Y3Pt2Zn3 (#63); r²SCAN; theoretical density 8.61 g/cm³; formation energy ΔEcp relative to the most competing phases 51 meV/atom; E_coh per atom 4.36 eV per atom; N(EF) 0.61 per eV per atom
cryolite-type Na3CrF6; r²SCAN; theoretical density 3.22 g/cm³; formation energy ΔEcp relative to the most competing phases -40 meV/atom; E_coh per atom 4.30 eV per atom